First-principles data

At the r2SCAN+D3(BJ)-ATM level, As2 Ge1 O8 Sr1 (C2/m) shows a theoretical minimum direct band gap of 3.860 eV.
According to DFT (PBEsol), Au3 Se4 Ta1 (P-43m) (remark: doubtful: two programs disagree under PBEsol) has an average linear CTE at 300 K of 8.479 ppm/°C and a mode-averaged Grüneisen parameter at T = 300 K of 0.610.
At the DFT (PBEsol) level, C2 Mo1 Nb1 W2 (Pm) (remark: without LO-TO splitting) shows a top zone-centre optical mode of 696 cm-1.
At the DFT (PBEsol) level, ordered Ba1.5Sr0.5ZnPSb (Pm) (on the lattice of Ba3SrZn2As2Sb2) shows a frequency of the lowest Γ-point optical mode (negative values denote imaginary frequencies) of 42.96 cm-1.
According to CHGNet 0.3.0 (machine-learned potential), Ge3 Y1 (Cmcm) (-2% uniaxial strain along [010]) has an E_strain of 0.909 meV per atom and an axial stress under uniaxial loading (tensile positive) of -0.719 GPa.
At the HSE06 hybrid DFT level, Ir2 Mn1 Sc2 Sn1 (P-3m1) shows a magnetic moment per atom of 0.76 μ_B/atom.
According to HISS, ordered Mg0.5Zn0.5Sr (Fm-3m) has a c44 of 17.94 GPa, a Poisson's ratio (Voigt–Reuss–Hill average) of 0.225, a longitudinal wave velocity of the polycrystalline aggregate of 3.498 km/s, a transverse acoustic velocity vT in polycrystalline form of 2.084 km/s and a θD^el of 211.7 K.
According to MACE-MPA-0 (machine-learned potential), MgYLu2O (P4/mmm) has an average volume per atom of 21.9 Å3/atom.
According to rev-vdW-DF2, NbSeS4 (C2/c) has a theoretical bandgap energy of 0.00 eV.
According to vdW-DF-cx, ordered CoGa0.5Al0.5 (P4/mmm) has a density of states within about 0.2 eV of the Fermi energy of 0.599 states/eV per atom and a ⟨vF⟩ of 2.421 10⁵ m/s.
At the r2SCAN meta-GGA level, K2CsSbO4 (I-4) shows an E_f of -1.65 eV per atom.
According to HISS+SOC, C1 Hf3 Mg1 (Pm-3m) (on the lattice of MgTi3C) has a density of states within about 0.2 eV of the Fermi energy of 0.276 states/eV per atom.
According to PBEsol+SOC, Mn2 Ru1 Si1 (F-43m) (remark: doubtful) has a magnetic moment per atom of 0.50 μ_B/atom.
At the HSE06 hybrid DFT level, Cu1 La3 Se7 Sn1 (P6_3) (-4.5% uniaxial strain along [11-20], other dimensions held) shows a theoretical bandgap energy of 2.13 eV.
According to r2SCAN meta-GGA, KCdClBr2 (P21/m) (on the lattice of RbCdClBr2) has a mean nearest-neighbor separation of 2.763 Å and a mean K-site bond distance (CN = 8) of 3.493 Å.
At the r2SCAN meta-GGA level, FeNiSi2 (P4/mmm) shows an E_f of -0.25 eV per atom.
At the revTPSS level, Al5P3Sb2 (R3m) shows a theoretical bandgap energy of 0.40 eV.
At the SevenNet-0 (machine-learned potential) level, In2 O5 Pb3 Se1 (P4/mmm) shows an average volume per atom of 18.2 Å3/atom.
According to DFT (PBEsol), Pd5Ga (P-62m) has a c44 of 35.01 GPa, a free-carrier plasma energy averaged over all directions of 4.325 eV, an intraband plasma frequency ωp (E ∥ ab) of 4.450 eV, a Drude ħω_p (c-axis component) of 4.062 eV, an orientationally averaged ρλ figure of merit of 10.94 10⁻¹⁶ Ω m² and a ρ0λ within the basal plane of 9.722 10⁻¹⁶ Ω m².
According to HISS+SOC, Mg2Y (Fd-3m) has a theoretical bandgap energy of 0.00 eV.
At the DFT-LDA level, Al3 Cu2 Ni1 (Cmmm) shows a density of states within about 0.2 eV of the Fermi energy of 0.207 states/eV per atom.
At the HSE06 hybrid DFT level, Mg3AlN3 (P4/mmm) shows a density of states within about 0.2 eV of the Fermi energy of 0.204 states/eV per atom, a c11 of 204.0 GPa, a c12 of 65.52 GPa, a c13 of 48.94 GPa, a c33 of 270.5 GPa and a c44 of -33.24 GPa.
According to PET-MAD-S 1.6 (machine-learned potential), As1 Bi1 Ga2 (I-42d) has an E_f of -0.20 eV per atom.
At the HSE06 hybrid DFT level, Ca1 In2 Te4 (I-4) shows a theoretical minimum direct band gap of 2.080 eV.